First-principles data

[r2SCAN] C15 LaRu2 (Fd-3m): net transport spin polarization along the majority-spin direction = -18 %, lowest intraband plasma frequency over all polarization directions = 3.84 eV, maximum plasma frequency over all directions = 3.84 eV, ρλ figure of merit = 13.3 10⁻¹⁶ Ω m², ρ0λ along the optimal transport axis = 13.3 10⁻¹⁶ Ω m², ρλ along the worst axis = 13.3 10⁻¹⁶ Ω m²
[r2SCAN+rVV10] Ti4Ag7Ga5 (P4/mmm): net transport spin polarization along the majority-spin direction = 0.0 %, rms group velocity of electrons at the Fermi energy = 5.38 10⁵ m/s, lowest intraband plasma frequency over all polarization directions = 3.43 eV, ρλ figure of merit = 14.2 10⁻¹⁶ Ω m², ρ0λ along the optimal transport axis = 11.7 10⁻¹⁶ Ω m², ρλ along the worst axis = 24.1 10⁻¹⁶ Ω m²
[r2SCAN] Zr2HI6 (Amm2): net transport spin polarization along the majority-spin direction = 0.0 %, lowest intraband plasma frequency over all polarization directions = 0.15 eV, largest r2SCAN plasma frequency ωp over all directions = 2.77 eV, ρλ figure of merit = 91.2 10⁻¹⁶ Ω m², ρ0λ along the optimal transport axis = 30.7 10⁻¹⁶ Ω m², rms group velocity of electrons at the Fermi energy = 4.78 10⁵ m/s
[PBE] HfBe4Zn (P-6m2): net transport spin polarization along the majority-spin direction = 0.0 %